Simulation summary

Q: What does RPBE give for interstitial H at the Σ3 (112)[1-10] symmetric tilt grain boundary in L12 Al3Sc (0.61 solute atoms per nm²) (remark: not checked against measurements)?
A: The lowest segregation energy relative to the same kind of site in bulk Al3Sc (negative if bound) is -0.68 eV.